Computed values

[r2SCAN+rVV10] amorphous SiO₂ surface with 4.1 OH groups per nm², band of the umbrella of SiH3 bonded to O (one mode per cell) at the reacting site after the step O-H* + SiH3(NiPr2) → O-SiH3* + HNiPr2, 1.5 nm² cell (remark: one small patch, and a learned potential made the glass; the product may have lower forms): relative contribution of the named vibration to the band = 54 %
[r2SCAN+rVV10] β-Si₃N₄(0001) with NH₂ and NH coverages of 6.0 and 6.0 nm⁻², band of the torsion of NH2 bonded to N (mixed with the skeletal bend at Mo bonded to four F and two N; one mode per cell) at the reacting site after the step N-MoF5* + N2H4 → N-MoF4(NHNH2)* + HF (earlier: MoF6 binds at N-H and loses F as HF; one surface proton had also moved), 1.5 nm² cell (remark: the product may have lower forms; less sure, as it couples to atoms that were held): relative contribution of the named vibration to the band = 49 %
[r2SCAN+rVV10] Ge(100)-(2×1), with one H on each dimer atom, band of the rock of CH3 bonded to N (mixed with the antisymmetric deformation of CH3 bonded to N; the highest in wavenumber of 3 such; 3 modes per cell) at the reacting site after the step Ge-H* + Hf(NMe2)4 → Ge-Hf(NMe2)3* + HNMe2, 1.3 nm² cell (remark: the product may have lower forms): relative contribution of the named vibration to the band = 58 %
[r2SCAN+rVV10] (101̄0) surface of AlN with one NH₂ group bonded to each outermost aluminum and one hydrogen atom to each outermost nitrogen, band of the torsion of NH2 bonded to Al (mixed with the rock of NH2 bonded to Al; wag of NH2 bonded to Al; one mode per cell), 0.9 nm² cell: relative contribution of the named vibration to the band = 34 %